First-principles data

We ran HSE on the lithium bismuth sulfide Li3BiS4 (#121) and found that its compression modulus is 30 GPa.
We ran r²SCAN on intermetallic Ba10SrLa (#139) and found that its compression modulus is 9 GPa.